Computed values

Formula, Space group, Case, Method, Remark, Result
Cd2SSe, P3m1, "copper atom occupying a cadmium lattice site (Cu_{Cd}) (next to 1 S and 3 Se), 1 in every 18 substituted", r2SCAN0, -, calculated HOMO-LUMO gap 1.630 eV; net spin magnetisation per cell 1 μB; maximum site-projected spin moment 0.464 μB
Sn2S3Se, R-3m, "Sb substituting for Sn (next to 6 S), 6.25% Sb", r²SCAN, -, calculated HOMO-LUMO gap 0.000 eV
zinc-blende GaAs, F-43m, -, GGA-PBEsol, -, calculated HOMO-LUMO gap 0.019 eV
Ge3Si5, Pmm2, "neutral Ge vacancy (site 3 of 3), 32-atom cell", vdW-DF-C09, -, calculated HOMO-LUMO gap 0.000 eV
strontium disilicide, P4132, "barium atom occupying a strontium lattice site (Ba_{Sr}), 25% Ba-doped", rVV10, -, calculated HOMO-LUMO gap 0.000 eV
TiMoSeTe3, P3m1, -, DFT-LDA, -, calculated HOMO-LUMO gap 0.000 eV
hexagonal trisodium bismuthide, P63/mmc, "neutral interstitial sodium (Na_{i}), periodic cell with 24 atoms", GGA-PBE, -, calculated HOMO-LUMO gap 0.000 eV
Ga4SbAs3, P-43m, "neutral gallium vacancy (V_{Ga}), periodic cell with 32 atoms", GGA-PBE, -, calculated HOMO-LUMO gap 0.000 eV
Sn3PbSe4 (tin lead selenide), Pm-3m, "neutral selenium vacancy (V_{Se}) (next to 6 Sn), periodic cell with 32 atoms", PBE0, "doubtful: the step to a band edge, which was taken from another method's bands, may not hold here", calculated HOMO-LUMO gap 0.000 eV
hexagonal tungsten silicide, P6222, "neutral interstitial fluorine atom (F_{i}), periodic cell with 27 atoms", optB86b-vdW, -, calculated HOMO-LUMO gap 0.000 eV
SnSiGe2, P3m1, "P substituting for Ge (next to 4 Si), 1 in 16", HSE03, -, calculated HOMO-LUMO gap 0.000 eV
InAlN2 (indium aluminum nitride), P3m1, "lead atom occupying an indium lattice site (Pb_{In}) (site 3 of 3), 1 in every 9 substituted", GGA-PBEsol, -, calculated HOMO-LUMO gap 0.000 eV
cubic Ag2O, Pn-3m, -, PBE+D3, -, calculated HOMO-LUMO gap 0.017 eV
Pb3SSe2, Immm, -, DFT-LDA, -, calculated HOMO-LUMO gap 0.000 eV
HfSiS, P4/nmm, "neutral sulfur vacancy (V_{S}), 24-atom simulation cell, -1% equibiaxial strain parallel to (001)", r²SCAN, -, calculated HOMO-LUMO gap 0.000 eV
Sr2CrVO6, Fm-3m, -, GGA-PBE, "doubtful: the moment doesn't fit the electron count, so bands are partly filled on this k-mesh", calculated HOMO-LUMO gap 0.000 eV